Simulation summary

MnFeAl in P4/nmm
functional: DFT-PBEsol
bulk modulus: 179 GPa